Simulation summary

We ran r2SCAN on Bi3RhO7 (C2221) and found that its plasma frequency is 1.90 eV, its rms Fermi velocity is 1.97 ×10⁵ m/s, its resistivity times mean free path is 30.0 ×10⁻¹⁶ Ω m², its lowest plasma frequency is 1.55 eV, its highest plasma frequency is 2.09 eV and its resistivity times mean free path along best axis is 26.7 ×10⁻¹⁶ Ω m². We ran r2SCAN+rVV10 on LaTe$_2$S (Cmcm) and found that its plasma frequency is 6.48 eV, its rms Fermi velocity is 16.9 ×10⁵ m/s, its resistivity times mean free path is 19.8 ×10⁻¹⁶ Ω m², its lowest plasma frequency is 0.23 eV, its highest plasma frequency is 7.95 eV and its resistivity times mean free path along best axis is 13.1 ×10⁻¹⁶ Ω m².